Calculated properties

## orthorhombic Cd3Cu4O7 (Imm2, no. 44)
r2SCAN results
ΔHf: -0.87 eV per atom

## RuRhNiAl3 (P4mm)
PET-OMat-S (machine-learned potential) results
ΔHf: -0.82 eV per atom

## tetragonal LuNi2F8 (I-42m, no. 121)
PBE+U results
net spin moment: 0.46 μB/atom

## tetragonal BaHfAg2Sb4 (P4mm, no. 99)
LDA results
ΔHf: -0.40 eV per atom

## monoclinic GeSi3 (P2/m, no. 10), uniaxial [100] strain of +0.5%
Tersoff (force field) results
energy relative to the unstrained structure: 0.264 meV per atom
uniaxial stress (+ tensile, − compressive): 0.821 GPa

## TiVSi2 (Immm), +1% uniaxial strain along [001]
PBEsol results
average DOS within approximately ±0.2 eV of the Fermi level: 0.644 states/eV per atom
Fermi velocity averaged over the Fermi surface: 4.036 10⁵ m/s
energy relative to the unstrained structure: 0.508 meV per atom
uniaxial stress (+ tensile, − compressive): 1.134 GPa

## cubic TiNi2Al (Fm-3m, no. 225)
PW91 results
average volume per atom: 12.8 A^3/atom

## half-Heusler DyPtBi, +3.6% (001) biaxial strain
PBEsol results
density: 12.19 g/cm³
nearest-neighbor distance averaged over all atoms: 2.929 Å
shortest bond length from Dy to its first coordination sphere: 2.929 Å
maximum distance from Dy to its first-shell neighbors: 2.929 Å
lattice strain Δd/d0 of the (001) planes: -2.852 %

## TiS2, free-standing 2D crystal, using the TiSe2 cell parameters
PET-MAD-S 1.6 (machine-learned potential) results
min. optical phonon freq. at Γ (imag. as negative): 62.24 cm⁻¹

## orthorhombic RuAg3 (Cmmm, no. 65)
r2SCAN results
remark: doubtful: it includes the strain energy of another functional's geometry
ΔHf: 0.35 eV per atom

## cristobalite-type BAsO4 (I-4, no. 82), +1.5% (110) biaxial strain
GW (G₀W₀@PBEsol) results
theoretical energy gap: 7.32 eV

## monoclinic SnSi5C6 (Cm, no. 8), -1.2% (001) biaxial strain
r2SCAN results
lattice parameter along the a axis: 11.62 Å
unit-cell edge length b: 3.111 Å
lattice parameter c: 7.569 Å
density: 4.171 g/cm³
nearest-neighbor distance averaged over all atoms: 1.889 Å
shortest bond length from Sn to its first coordination sphere: 2.058 Å